Task: estimate the r²SCAN+SOC result for VNiAs (space group Pnma, no. 62) (+2% uniaxial strain along [100]).
Answer: density of states within about 0.4 eV of the Fermi energy 0.613 states/eV per atom

Task: estimate the r²SCAN+SOC result for Ta5Mo3N8 (space group Amm2).
Answer: density of states within about 0.4 eV of the Fermi energy 0.395 states/eV per atom